Calculated properties

| compound | space group | system | functional | average isomer shift relative to Ru metal [mm/s] |
|---|---|---|---|---|
| TaRuTe<sub>4</sub> | Pmn2<sub>1</sub> | 99Ru nuclear gamma resonance (NGR) spectrum | r2SCAN+rVV10 | -0.51 |
| Hf<sub>2</sub>Ru<sub>5</sub>B<sub>2</sub>As | P4/mbm | 99Ru nuclear gamma resonance (NGR) spectrum | DFT (r2SCAN) | -0.31 |
| ScZr2Ru5Si2 | P4/mbm | 99Ru Mössbauer spectrum | DFT (r2SCAN) | -0.27 |
| Zr<sub>3</sub>Ru<sub>4</sub>In | R-3m | 99Ru nuclear gamma resonance (NGR) spectrum | DFT (r2SCAN) | -0.26 |
| CrRu<sub>3</sub>Ir<sub>12</sub> | P4/mmm | 99Ru nuclear gamma resonance (NGR) spectrum | DFT (r2SCAN) | -0.20 |
| Ca<sub>4</sub>Ru<sub>2</sub>O<sub>9</sub> | P2<sub>1</sub>/c | 99Ru nuclear gamma resonance (NGR) spectrum | DFT (r2SCAN) | 0.06 |
| La<sub>6</sub>Ru<sub>2</sub>RhAu | R3 | 99Ru nuclear gamma resonance (NGR) spectrum | DFT (r2SCAN) | 0.21 |
| ScRuGe<sub>2</sub> | Pbam | 99Ru nuclear gamma resonance (NGR) spectrum | DFT (r2SCAN) | -0.42 |
| Y<sub>6</sub>Ru<sub>5</sub>Au | Immm | 99Ru nuclear gamma resonance (NGR) spectrum | DFT (r2SCAN) | -0.19 |
| HfRuAl | P-62m | 99Ru nuclear gamma resonance (NGR) spectrum | DFT (r2SCAN) | -0.01 |
| Ba<sub>6</sub>Ru<sub>3</sub>O<sub>12</sub>Cl<sub>2</sub> | P-3m1 | 99Ru nuclear gamma resonance (NGR) spectrum | DFT (r2SCAN) | -0.03 |
| MnRu<sub>4</sub>Al<sub>3</sub> | Pmmm | 99Ru nuclear gamma resonance (NGR) spectrum | DFT (r2SCAN) | -0.32 |
| MnFeRu<sub>2</sub> | Imm2 | 99Ru nuclear gamma resonance (NGR) spectrum | DFT (r2SCAN) | -0.01 |
| Hf<sub>5</sub>VRu<sub>4</sub> | P4/mmm | 99Ru nuclear gamma resonance (NGR) spectrum | DFT (r2SCAN) | -0.09 |
| Ta<sub>2</sub>CrRu<sub>5</sub>B<sub>2</sub> | P4/mbm | 99Ru nuclear gamma resonance (NGR) spectrum | DFT (r2SCAN) | -0.10 |
| Sc<sub>6</sub>NiRu<sub>5</sub> | Immm | 99Ru nuclear gamma resonance (NGR) spectrum | DFT (r2SCAN) | -0.10 |
| Ta<sub>5</sub>Ru<sub>6</sub>Rh | Immm | 99Ru nuclear gamma resonance (NGR) spectrum | DFT (r2SCAN) | -0.05 |
| ZrRu<sub>5</sub>Ga<sub>4</sub> | P4/mmm | 99Ru nuclear gamma resonance (NGR) spectrum | DFT (r2SCAN) | -0.50 |
| ZrNb2Ru5B2 | Cmmm | 99Ru Mössbauer spectrum | DFT (r2SCAN) | -0.11 |
| La<sub>3</sub>Fe<sub>2</sub>Ru<sub>4</sub> | P-1 | 99Ru nuclear gamma resonance (NGR) spectrum | DFT (r2SCAN) | 0.02 |
| Ho<sub>5</sub>Ru<sub>19</sub>P<sub>12</sub> | P-62m | 99Ru nuclear gamma resonance (NGR) spectrum | DFT (r2SCAN) | -0.38 |
| RuAl4 | Cm | 99Ru Mössbauer spectrum | DFT (r2SCAN) | -0.43 |
| Hf<sub>5</sub>Ru<sub>6</sub>Ga | Immm | 99Ru nuclear gamma resonance (NGR) spectrum | DFT (r2SCAN) | -0.21 |
| Ru4Ga3Ge | Pmmm | 99Ru Mössbauer spectrum | DFT (r2SCAN) | -0.60 |